Calculations on interstitial O near the interface of amorphous Al2O3 on amorphous SiO2 (4.7 Å into the amorphous Al2O3 from interface 1, bonded to 2 Al + 1 O at charge +1, bonded to 3 Al at charge -2) with HISS (remark: one site in one model; a metastable level in HSE06; includes a wider rearrangement of the stack; not converged with the cell's size; the same calculation in HSE06 missed its lab check) yield a transition level above valence band of amorphous Al2O3 (0/-1) of 3.04 eV.